| Compound | System | Theory | Remark | Result |
|---|---|---|---|---|
| Pca21-HfO₂ 90° domain wall (head-to-tail, (101) plane) | a twin that exchanges a and c, by the operation (c,-b,a) | r2SCAN+rVV10 | not checked against measurements | domain wall formation energy per unit area 663.3 mJ/m²; domain-wall migration barrier for a one-step shift of the whole wall, with O staying in its cation tetrahedron 87.9 mJ/m²; E_crit for rigid DW motion (0 K, O remaining in its cation tetrahedron) 10 MV/cm; cross-wall polarization change (O staying in its cation tetrahedron) 75.0 μC/cm2; interfacial expansion normal to the DW 3 pm |
| 180° domain wall of (010) orientation in ZrO₂ in its polar orthorhombic Pca2_1 structure | with the tetragonal pattern kept and the polar layers in register, at +2% biaxial strain across the polar axis | HSE06 on r2SCAN+rVV10 geometries | not checked against measurements | domain wall formation energy per unit area 193.4 mJ/m²; domain-wall migration barrier for a one-step shift of the whole wall, with O staying in its cation tetrahedron 31.6 mJ/m² |
| 180° domain wall of (010) orientation in Hf₀.₅Zr₀.₅O₂ in its polar orthorhombic Pca2_1 structure | with the tetragonal pattern kept and the polar layers in register, cations ordered in planes that alternate along c, at -2% biaxial strain across the polar axis | r2SCAN+rVV10 | not checked against measurements | domain wall formation energy per unit area 431.6 mJ/m²; domain-wall migration barrier for a one-step shift of the whole wall, with O staying in its cation tetrahedron 35.3 mJ/m²; E_crit for rigid DW motion (0 K, O remaining in its cation tetrahedron) 2.8 MV/cm; cross-wall polarization change (O staying in its cation tetrahedron) 120.7 μC/cm2; interfacial expansion normal to the DW 10 pm |